Computed values

DD-PBE0 on HSE06 geometries gives Os on Zr's site in monoclinic ZrO2 (P21/c) (charge -1, spin 1/2, about C1 symmetry, nucleus: O with 1 Os at 2.02 Å and 2 Zr at 2.04 to 2.09 Å, 2.02 Å from the atom with the most spin) an isotropic ¹⁷O hyperfine coupling a of -1.97 MHz, an axial ¹⁷O hyperfine coupling b (A∥ = a + 2b) of -5.21 MHz, a quadrupole coupling eQVzz/h of ¹⁷O of -3.34 MHz and a net spin on the atom (in its Voronoi cell) of 0.031 electrons.

DD-PBE0 on HSE06 geometries predicts that a Pb_{Si} center in α-quartz SiO₂ (P3₂21, trigonal) (charge -1, spin 1/2, about C1 symmetry, nucleus: O with 2 Si at 1.59 to 1.60 Å, 4.52 Å from the atom with the most spin) has an isotropic ¹⁷O hyperfine coupling a of -7.88 MHz, an axial ¹⁷O hyperfine coupling b (A∥ = a + 2b) of -1.39 MHz, a quadrupole coupling eQVzz/h of ¹⁷O of -5.26 MHz and a net spin on the atom (in its Voronoi cell) of 0.008 electrons.

HSE06 predicts that Al_{Y}–Hᵢ in cubic Y₂O₃ (charge 0, spin 1/2, on the Y site with 6 O at a mean 2.28 Å, about C1 symmetry, nucleus: O with 4 Y at 2.24 to 2.30 Å and 1 H at 2.45 Å, 2.45 Å from the atom with the most spin) (remark: this charge is never the stable one) has an isotropic ¹⁷O hyperfine coupling a of -8.73 MHz, an axial ¹⁷O hyperfine coupling b (A∥ = a + 2b) of -5.21 MHz, a quadrupole coupling eQVzz/h of ¹⁷O of 1.01 MHz, a field-gradient asymmetry η of 0.87, a net spin on the atom (in its Voronoi cell) of 0.028 electrons and a net s spin on the atom (in its PAW sphere) of 0.001 electrons.

HSE06 predicts that Be_{Ga}–Ti_{Ga} in beta-Ga₂O₃ (charge +1, spin 1/2, on the Ga site with 4 O at a mean 1.84 Å and the Ga site with 6 O at a mean 2.00 Å, about Cs symmetry, nucleus: O with 1 Be at 1.92 Å and 2 Ga at 2.10 Å, with the most spin) has an isotropic ¹⁷O hyperfine coupling a of -51.5 MHz, an axial ¹⁷O hyperfine coupling b (A∥ = a + 2b) of -133 MHz, a quadrupole coupling eQVzz/h of ¹⁷O of -14.3 MHz, a field-gradient asymmetry η of 0.06, a net spin on the atom (in its Voronoi cell) of 0.915 electrons and a net s spin on the atom (in its PAW sphere) of 0.013 electrons.

HSE06 predicts that Sc on Mg's site next to Sc on Mg's site in MgO (Fm-3m) (charge +1, spin 1/2, about D2h symmetry, nucleus: O with 6 Mg at 2.06 to 2.11 Å, 4.73 Å from the atom with the most spin, mean of 4 alike) has an isotropic ¹⁷O hyperfine coupling a of -0.53 MHz, an axial ¹⁷O hyperfine coupling b (A∥ = a + 2b) of -0.09 MHz, a quadrupole coupling eQVzz/h of ¹⁷O of 0.09 MHz and a net spin on the atom (in its Voronoi cell) of 0.000 electrons.

r2SCAN on HSE06 geometries predicts that Al_{Zr}–V_{O} in HfZrO₄ (Pc, monoclinic) (polar orthorhombic phase, Hf and Zr in alternate (001) planes, charge 0, spin 1/2, on the O site with 2 Hf and 2 Zr at a mean 2.19 Å, about C1 symmetry, nucleus: O with 2 Hf at 2.14 to 2.23 Å and 2 Zr at 2.16 to 2.24 Å, 2.24 Å from the atom with the most spin) (remark: in a test radical the isotropic part was over 25% off the all-electron value) has an isotropic ¹⁷O hyperfine coupling a of -11.6 MHz and an axial ¹⁷O hyperfine coupling b (A∥ = a + 2b) of -3.78 MHz.

DD-PBE0 on HSE06 geometries gives interstitial Ir in alpha-Al2O3 (R-3c) (charge -2, spin 1/2, about C1 symmetry, nucleus: O with 4 Al at 1.88 to 2.02 Å, 2.51 Å from the atom with the most spin) (remark: a lower, rearranged state exists) an isotropic ¹⁷O hyperfine coupling a of -125 MHz, an axial ¹⁷O hyperfine coupling b (A∥ = a + 2b) of -13.6 MHz, a quadrupole coupling eQVzz/h of ¹⁷O of 1.77 MHz and a net spin on the atom (in its Voronoi cell) of 0.107 electrons.

DD-PBE0 on HSE06 geometries predicts that an Au_{Ge} center in rutile GeO₂ (charge 0, spin 1/2, about C2h symmetry, nucleus: O with 3 Ge at 1.88 to 1.90 Å, 4.34 Å from the atom with the most spin, mean of 2 alike) has an isotropic ¹⁷O hyperfine coupling a of -5.46 MHz, an axial ¹⁷O hyperfine coupling b (A∥ = a + 2b) of -0.90 MHz, a quadrupole coupling eQVzz/h of ¹⁷O of 8.08 MHz and a net spin on the atom (in its Voronoi cell) of 0.005 electrons.